First-principles data

With PBEsol, we obtain for MnBiFeRuO6 in R3, rhombohedral (remark: not the ground state) a volume of 11.3 Å³/atom.

Calculations on the (010) surface of hafnium silicate (HfSiO4) in Cmmm, orthorhombic (6.5 Å film) with PBEsol yield an electron affinity of 5.31 eV.

With PBE, we obtain for Y2Sc2InN5(110) in I4mm, tetragonal (7.0 Å film) (remark: doubtful: it includes the strain energy of another functional's geometry) a surface energy of 0.91 J/m2.

With PBE, we obtain for a (0001)-oriented film of tantalum digermanide (TaGe2) (about 11 Å thick) a calculated band gap of 0.00 eV.

Calculations on a Zn_Li⁰ center (site 4 of 4) in Li4Rh2ZnPb in R3m, rhombohedral (32-atom cell) with PBEsol yield a mean outward shift of the defect site's first shell of neighbours of -0.013 Å and a largest shift of a host atom of 0.220 Å.

With PBEsol, we obtain for P substituting for Ge (10-fold site) in MgAu2TiGe2 in R3m (1 in 8) a lattice constant a of 4.279 Å, a lattice constant c of 21.32 Å, a mean distance from the doped site to its 10 nearest neighbours of 2.888 Å and a change in volume per atom of -0.016 %.

Calculations on a F_i⁰ center in spinel zinc thioaluminate (28-atom cell, from the pure elements) with PBE yield a defect formation energy of -0.20 eV.

With r²SCAN, we obtain for a two-dimensional crystal of CdI2-type hafnium diselenide (5 layers) an ionization energy of 5.77 eV.

With PBE, we obtain for CoNiAl2(110) in Pmm2, orthorhombic (8.7 Å film) a mean distance to the nearest neighbour of 2.420 Å, a distance between the film's outermost nuclei of 6.829 Å and a shortest distance between two atoms of 2.375 Å.

Calculations on a two-dimensional crystal of vanadium disulfide (VS2) in P-3m1, trigonal (3 layers) with PBE+D3(BJ) yield a work function of 5.53 eV.

Calculations on HfNi2Si2(100) in I4/mmm, tetragonal (3.7 Å film) with PBE yield a work function of 4.41 eV.

Calculations on S substituting for P (next to 4 Ga) in InGa2P2As in P3m1 (1 in 8) with PBE+D4 yield a substitution energy of 0.08 eV.